First-principles data

At the mBEEF level, neutral interstitial Cd in Cd4SSe3 [Pm, no. 6] (32-atom supercell, referenced to the pure elements) (remark: doubtful: it includes the strain energy of another functional's geometry) shows a ΔEf of 2.36 eV.
At the r²SCAN level, a neutral C interstitial in Ag2Al6Ga [C2/m, no. 12] (27-atom supercell) shows a DOS near EF (about ±0.4 eV) of 0.339 states/eV per atom.
At the GGA-PBEsol level, CoFeNi6 [Cmcm, no. 63] shows an atomic volume of 10.5 A^3/atom.
According to optB88-vdW, the (100) surface of Rh5Ru4 [I4/mmm, no. 139] (8.0 Å thin film) has a DOS near EF (about ±0.2 eV) of 1.295 states/eV per atom.
According to HSE06, P on the S site in Cd2OS [I-42d, no. 122] (dopant: P, 25%) (remark: doubtful: the run may have ended in a false, metastable or unconverged electronic or spin state) has a calculated HOMO-LUMO energy gap ΔEHL of 0.000 eV.
At the sX-LDA level, stannite Cu2CdSnS4 [I-42m] shows a calculated HOMO-LUMO energy gap ΔEHL of 1.191 eV.
At the PET-OMat-S (machine-learned potential) level, Au3Mg2Y3Zn [Amm2, no. 38] (remark: without LO-TO splitting) shows a highest optical phonon frequency at Γ of 246 cm^-1.
At the HISS level, the (001) surface of BiNiSe [P2_13, no. 198] (9.2 Å thin film) (remark: doubtful: it includes the strain energy of another functional's geometry) shows a γ_surf of 0.45 J/m^2.
According to GGA-PBEsol, the (11-20) surface of Ga2Al2BAs5 [R3m] (7.8 Å film) has an ionization energy of 5.14 eV.
According to HSE06, a neutral B-on-S antisite (site 3 of 6) in Ag9BS6 [P1, no. 1] (32-atom supercell, referenced to the pure elements) (remark: doubtful: it includes the strain energy of another functional's geometry) has a ΔEf of 3.56 eV.
At the r²SCAN level, a neutral As-on-S antisite (site 1 of 2) in AsGeLa4S2 [P2/m, no. 10] (32-atom supercell) shows a mean outward displacement of first-shell atoms from the defect site of 0.006 Å and a maximum displacement of a host atom from its unrelaxed position of 0.025 Å.
At the PET-MAD-S 1.6 (machine-learned potential) level, the (11-20) surface of AsFrZn [P-6m2, no. 187] (10.6 Å thin film) shows a γ_surf of 0.31 J/m^2.
At the r²SCAN level, Co substituting for Cu in SrCuBi [P63/mmc] (1 in 8) (remark: doubtful: the moment doesn't fit the electron count, so bands are partly filled on this k-mesh) shows a net μ_spin per cell of 1.778 Bohr magnetons and a largest on-site spin moment of 1.851 Bohr magnetons.
At the GGA-PBEsol level, Si on the O site (next to 1 Ir) in Ba2IrO4 [I4/mmm, no. 139] (1 of 20 replaced) shows a DOS near EF (about ±0.4 eV) of 0.485 states/eV per atom.
At the TPSS level, Ga on the Hg site in F6HgNi [R-3, no. 148] (1 of 4 replaced) shows a net μ_spin per cell of 1 Bohr magnetons and a largest on-site spin moment of 0.313 Bohr magnetons.
At the HSE06 level, the (10-10) surface of Pb6Se5Te [P-3m1] (11.3 Å film) shows a calculated electronic band gap of 1.23 eV.
According to r²SCAN-L, Bi on the Sb site in NiAs-type CoSb (1 of 16 replaced) has a DOS near EF (about ±0.4 eV) of 0.722 states/eV per atom.
According to LDA+U, Zn substituting for Al (site 1 of 2) in In3AlO6 [R-3] (1 in 4) has a net μ_spin per cell of 0.994 Bohr magnetons and a largest on-site spin moment of 0.075 Bohr magnetons.
According to vdW-DF2, the (100) surface of NbTa7 [I4/mmm, no. 139] (7.0 Å thin film) (remark: doubtful: it includes the strain energy of another functional's geometry) has a γ_surf of 1.93 J/m^2.
According to LDA, a neutral Zr-on-V antisite in Zr2VNi3 [R-3m] (24-atom cell) has a DOS near EF (about ±0.4 eV) of 1.209 states/eV per atom.
At the r²SCAN+D3(BJ) level, Ta6S11Br [P31m] (middle pair) shows a lattice parameter a of 5.811 Å, a lattice parameter c of 24.15 Å and a shortest Br–Br distance of 6.063 Å.
At the LDA level, the (11-20) surface of AlCaGaIr [R3m, no. 160] (12.8 Å thin film) (remark: doubtful: it includes the strain energy of another functional's geometry) shows a γ_surf of 1.42 J/m^2.
At the HISS level, the (110) surface of Au4NiY5 [P4/mmm, no. 123] (9.9 Å thin film) shows a workfunction of 3.33 eV.
According to BLYP, Au3CuZn7 [Cm, no. 8] (remark: doubtful: it includes the strain energy of another functional's geometry) has an E_form of -0.11 eV/atom.